DFT results

At the DFT-r2SCAN level, Ag2AuCu2Zn2 in C2/m shows an elastic constant (C46) of -0.2 GPa.

According to DFT-r2SCAN, As4Cu2Sr3Zn2 in P-3m1 has an elastic constant (C11) of 140 GPa, an elastic constant (C12) of 34.6 GPa, an elastic constant (C13) of 30.4 GPa, an elastic constant (C33) of 103 GPa, an elastic constant (C44) of 33.8 GPa and an elastic constant (C14) of -3.6 GPa.

According to DFT-r2SCAN, Ba2Pd2Sn in Fdd2 has an elastic constant (C44) of 13.8 GPa, an elastic constant (C55) of 18.1 GPa and an elastic constant (C66) of 25.8 GPa.

According to DFT-r2SCAN, Ag2C4N4S4Zn in C2/c has an elastic constant (C44) of 4.0 GPa, an elastic constant (C55) of 6.2 GPa, an elastic constant (C66) of 10.5 GPa, an elastic constant (C15) of -1.4 GPa, an elastic constant (C25) of -1.5 GPa and an elastic constant (C35) of -0.4 GPa.

At the r²SCAN+rVV10 level, C5H6AgN3O2 in Fdd2 shows an elastic constant (C11) of 118 GPa, an elastic constant (C12) of 22.1 GPa, an elastic constant (C13) of 19.4 GPa, an elastic constant (C22) of 26.5 GPa, an elastic constant (C23) of 7.9 GPa and an elastic constant (C33) of 24.1 GPa.

According to r²SCAN+rVV10, C5H5BrCuN3O2 in P21/c has an elastic constant (C46) of -1.0 GPa.

At the DFT-r2SCAN level, Al5Pt3Sr in Cmcm shows an elastic constant (C44) of 28.8 GPa, an elastic constant (C55) of 45.1 GPa and an elastic constant (C66) of 54.6 GPa.

According to DFT-r2SCAN, Au4Ca2Zn5 in Fmmm has an elastic constant (C11) of 117 GPa, an elastic constant (C12) of 56.2 GPa, an elastic constant (C13) of 76.3 GPa, an elastic constant (C22) of 106 GPa, an elastic constant (C23) of 69.5 GPa and an elastic constant (C33) of 146 GPa.

According to DFT-r2SCAN, BiCuF6 in R-3 has an elastic constant (C15) of -13.0 GPa.

According to DFT-r2SCAN, Ba2Pt6GeAs in R-3m has an elastic constant (C11) of 177 GPa, an elastic constant (C12) of 96.8 GPa, an elastic constant (C13) of 90.3 GPa, an elastic constant (C33) of 158 GPa, an elastic constant (C44) of 22.7 GPa and an elastic constant (C14) of -9.3 GPa.

At the DFT-r2SCAN level, Cu3F4K2O12P4 in P21/c shows an elastic constant (C46) of 1.7 GPa.

At the r²SCAN+rVV10 level, BaGaSb3 in Cc shows an elastic constant (C11) of 34.5 GPa, an elastic constant (C12) of 28.4 GPa, an elastic constant (C13) of 28.0 GPa, an elastic constant (C22) of 46.0 GPa, an elastic constant (C23) of 18.1 GPa and an elastic constant (C33) of 68.7 GPa.